Compound	System	Method	Remark	C_Q(⁶⁷Zn) [MHz]
InGaZnO4 quenched into the amorphous state at 270 K ps⁻¹	Zn atom (bonded to 3 O; to 4 O without the defect; 2.00 Å from the defect) at an O vacancy (charge 0; the missing O was bonded to 2 In, 1 Ga and 1 Zn; nearest metals Ga at 1.6 Å, In at 1.9 Å, Zn at 2.0 Å, In at 2.3 Å and In at 3.6 Å)	HSE06 on r2SCAN geometries	such values missed their lab check; a learned potential made the glass	38.0